Simulation summary

At the N12-SX level, TaNbSe [P4mm] shows a density of states within about 0.2 eV of the Fermi energy of 0.453 states/eV per atom.